Computed values

Crystal, Symmetry, Method, Calculated band gap [eV], observed
RbNbF6, R-3, HSE06, 7.62, -
Ba2CdWO6, I4/m, PBEsol, 3.18, -
rhombohedral Ca1 Gd2 S2 Te2, R-3m, r²SCAN+D3, 1.99, -
monoclinic Hg2 Sb1 Te4 Tl1, C2, HSE06, 0.45, -
lithium tungstate-IV, -, HSE06, 5.25, "Li2WO4 (R-3): optical gap = 4.1 eV (direct-transition Tauc fit, Kubelka-Munk Tauc plot)"
monoclinic Li1 O5 Si1 V1, P21/m, HSE06, 3.56, -
rhombohedral Rb1 S2 Sc1, R-3m, r²SCAN+rVV10, 2.08, -
monoclinic sodium aluminum hexahydride, P21/c, PBE, 2.80, -